First-principles data

Task: estimate the DFT-r2SCAN result for Hf$_\text{Zn}$ in MgZn$_{7}$Se$_{8}$ (F$\bar{4}$3m) (an ordered alloy, on the 4b site with 4 Se neighbours at a mean 2.47 Å).
Answer: d$_{min}$(Hf–Se), q = +2 2.52 Å, distance of the Hf atom from the lattice site, charge +2 0.03 Å, d$_{min}$(Hf–Se), q = +1 2.57 Å and distance of the Hf atom from the lattice site, charge +1 0.01 Å